First-principles data

Within HISS, O vacancy with added H near the amorphous SiO<sub>2</sub>/amorphous InGaZnO<sub>4</sub> interface (model 2) (1.3 angstroms inside the InGaZnO<sub>4</sub> (amorphous) from interface 2) (remark: one site in one model; shallow levels aren't counted; the passivant doesn't stay bonded at the defect; its depth differs with its charge) is found to have an only stable charge state within the gap of amorphous InGaZnO<sub>4</sub> of 3 e.